First-principles data

splitting of Si(OH)3-OH at its Si-O bond by NH3 with water as the solvent, 3 additional explicit water molecules, 1 M etchant, associative mechanism by ωB97M-V/C-PCM//B3LYP-D4 (remark: this method missed its lab check; in ωB97M-V/SMD it lies below a neighboring minimum, so is no barrier from that side) → Gibbs free energy of TS2 (2 H transfers) relative to the separated reactants at 25 °C 106.2 kJ/mol, Gibbs free energy of TS3 (Si-O bond cleavage and H transfer) relative to the separated reactants at 25 °C 112.1 kJ/mol
alpha-Al2O3 (R-3c), N on O's site next to interstitial H, charge +1, spin 1/2, about C1 symmetry, nucleus: O with 4 Al at 1.86 to 1.99 Å, 2.74 Å from the atom with the most spin by HSE → ¹⁷O isotropic hyperfine coupling constant -6.66 MHz, A_dip(¹⁷O) (A∥ = A_iso + 2A_dip) -7.63 MHz, ¹⁷O quadrupole coupling constant 2.08 MHz, quadrupolar asymmetry parameter η_Q 0.61, Voronoi atomic spin population ρ 0.042 electrons, l = 0 projected spin population in the atom's PAW sphere 0.001 electrons
adsorbate-free Cu (111) facet, F atom (bonded to Ta; F-Ta 1.84 Å) of intact adsorbed TaF5, 1.14 nm⁻² coverage by r²SCAN ΔSCF on r²SCAN+rVV10 geometries (remark: not checked against measurements) → initial-state part of the F 1s shift (relative to F bonded to Ta in gaseous TaF5, 1.84 Å from its heavy neighbour, after adding the adsorbate-free surface's work function) -0.51 eV
rutile TiO2 with 2 Al for Ti and 1 O vacancy in 8 formula units, lowest arrangement found, (101) film clamped to the lattice of IrO2, space group P1, the ideal rutile cell's axes by LDA (remark: not checked against measurements) → cell length a 4.561 Å, unit-cell dimension b 4.440 Å, lattice constant c 2.932 Å, formula unit volume V_fu 29.67 Å3, largest cell-angle deviation Δθ_max from 90° 1.6 deg
O2 adsorbed on Ir(111) precovered with 9.7 O per nm², 1.03 nm² cell by RPBE//rev-vdW-DF2 (remark: the same calculation in rev-vdW-DF2 missed its lab check on clean surfaces; the layer rearranges into a higher form than its reference, and a lower one may exist; the search may have missed a lower arrangement of the layer) → surface binding energy of the adsorbate, E_b (negative if bound) 0.32 eV, adsorption energy difference from the bare surface (positive if weaker) 1.19 eV
reduced-density amorphous InGaZnO4 (ρ = 4.75 g cm⁻³), O atom (bonded to 2 In and 1 Ga at 1.84 to 2.14 Å), quenched structure 7, no defects by HSE06 on r²SCAN geometries (remark: such values missed their lab check; a learned potential made the glass) → ¹⁷O quadrupole coupling constant (C_Q) 5.21 MHz
formation of MoO* and NH* from MoO(NH)* on the Mo/N-terminated (001) facet of β-phase Mo2N by harmonic transition-state theory on r²SCAN+rVV10//rev-vdW-DF2 (remark: the same calculation in rev-vdW-DF2 missed its lab check on barriers) → base-10 logarithm of the forward reaction rate constant in s⁻¹ at 200 °C -6.5, base-10 logarithm of the forward reaction rate constant in s⁻¹ at 300 °C -3.1, base-10 logarithm of the forward reaction rate constant in s⁻¹ at 400 °C -0.7, log10 of the reverse rate constant in s⁻¹ at 300 °C, per site at unit coverages 6.5
gas-phase reaction SeMe(NHtBu) → SeMe + NHtBu by a collision-limit estimate on CCSD(T)//PBE0-D3(BJ) (remark: not checked against measurements) → common logarithm of an upper bound on the high-pressure-limit rate constant in s⁻¹ at 200 °C -6.2, common logarithm of an upper bound on the high-pressure-limit rate constant in s⁻¹ at 300 °C -1.8, common logarithm of an upper bound on the high-pressure-limit rate constant in s⁻¹ at 400 °C 1.3
peroxide O-O bond arising from self-trapping of holes (net charge +2) in amorphous In-Ga-Zn-O with [In]:[Ga]:[Zn] = 2:1:3, on atoms up to a few Å from an O site at the VB top, whose original bonds measured 2.00, 2.00 and 2.05 Å to Zn and 2.14 Å to In by DD-PBE0 (remark: a learned potential made the glass; not checked against measurements, and a related check on crystals missed; one site in one model) → (2+/0) defect level below the bottom of the conduction band 1.77 eV, (2+/0) defect level above the top of the valence band 1.26 eV
monoclinic HfO2 (P21/c), interstitial N, net spin 1 μB at charge -2 and 0 μB at charge -3 by HISS (remark: one charge is never the lowest (negative U); the same atoms are lower as another defect; such values missed their lab check) → vertical emission energy for radiative capture of an electron by the defect in charge state -2 0.89 eV, vertical photoionisation energy for electron release from charge state -3 4.83 eV
4H-SiC, interstitial Ni, total spin moment of 1 μB in the +1 charge state and 0 μB in the 0 charge state by HSE (remark: such values missed their lab check) → Franck–Condon energy E_FC in final charge state +1, from the ground-state geometry of initial charge state 0 0.38 eV, mean number of phonons emitted (Huang–Rhys factor) on relaxing in charge state +1 from the charge 0 geometry 8.1, effective phonon frequency ħΩ for charge state +1 in the +1/0 configuration coordinate diagram 40 meV, Franck–Condon energy E_FC in final charge state 0, from the ground-state geometry of initial charge state +1 0.44 eV, mean number of phonons emitted (Huang–Rhys factor) on relaxing in charge state 0 from the charge +1 geometry 8.4, effective phonon frequency ħΩ for charge state 0 in the +1/0 configuration coordinate diagram 45 meV
a stack of α-In2Se3-type In2S3 (fourfold side down), α-In2Se3-type In2S3 (fourfold side up) and α-In2Se3-type In2S3 (fourfold side down) (bottom to top) in AbBcA BaCcB CaAbC stacking, sites lettered from the bottom, anions in capitals by r²SCAN+rVV10 (remark: not checked against measurements) → proportion of the conduction-band-edge state localised in layer 2 from the bottom 44 %, proportion of the conduction-band-edge state localised in layer 3 from the bottom 46 %